DFT results

Formula  System  Method  Remark  Initial-state part of the Si 2p shift (relative to the mean line inside the Si without the defect) [eV]  Final-state (screening) part of the Si 2p shift (relative to the mean line inside the Si without the defect) [eV]
SiO<sub>2</sub> on (001) silicon (model 2)  Si atom (bonded to 1 O at 1.68 Å and 3 Si at 2.36 to 2.38 Å; 1.9 Å from the defect's centre; 2.6 Å into the Si from the interface) at a regular Si-Si bond with added Cl (charge 0; spin moment 1 μB; 1.0 Å into the Si from the interface) in a stack  PBEsol ΔSCF on HSE06 geometries  atoms' shifts narrowly missed their lab check; one small model of the interface; the named bond stays whole, and another breaks; the frozen core made Si's shifts 12% too large in test molecules  0.63  0.32